Computed values

Within rev-vdW-DF2, Cl3 Hf1 in P6₃/mcm, hexagonal (remark: has imaginary modes; open d shells are described poorly without a U) is found to have a shortest Cl-Hf distance of 2.526 Å and a shortest Hf-Hf distance of 2.966 Å.